Calculated properties

KCuZrS3 (Cmcm) was studied in a fit to the RPA's screening (on r²SCAN's bands), where its inverse range of the dielectric screening equals 1.26 Å⁻¹. Within a fit to the RPA's screening (on r²SCAN's bands), Ca2SiB2O7 (P-421m) is found to have an inverse range of the dielectric screening of 1.49 Å⁻¹. Ga2Sr3O6 (I4/mmm) was studied in a fit to the RPA's screening (on r²SCAN's bands), where its inverse range of the dielectric screening equals 1.43 Å⁻¹. InZn2AgTe4 (I-42m) was studied in a fit to the RPA's screening (on r²SCAN's bands), where its inverse range of the dielectric screening equals 1.15 Å⁻¹. ordered InAs0.75P0.25 (Pmm2) was studied in a fit to the RPA's screening (on r²SCAN's bands), where its inverse range of the dielectric screening equals 1.15 Å⁻¹. Within a fit to the RPA's screening (on r²SCAN's bands), GeTe2 (I-42d) is found to have an inverse range of the dielectric screening of 1.14 Å⁻¹. Within a fit to the RPA's screening (on r²SCAN's bands), ordered AlSb0.5P0.5 (I-42d) is found to have an inverse range of the dielectric screening of 1.17 Å⁻¹. Within a fit to the RPA's screening (on r²SCAN's bands), Sn6SiO8 (P63mc) is found to have an inverse range of the dielectric screening of 1.22 Å⁻¹. Within a fit to the RPA's screening (on r²SCAN's bands), chalcopyrite MgSiP2 (I-42d) is found to have an inverse range of the dielectric screening of 1.20 Å⁻¹. Cs2SiP2 (Ibam) was studied in a fit to the RPA's screening (on r²SCAN's bands), where its inverse range of the dielectric screening equals 1.14 Å⁻¹. Within a fit to the RPA's screening (on r²SCAN's bands), La4Ra3O9 (Cc) is found to have an inverse range of the dielectric screening of 1.36 Å⁻¹. CdGeN2 (Pmc21) was studied in a fit to the RPA's screening (on r²SCAN's bands), where its inverse range of the dielectric screening equals 1.39 Å⁻¹.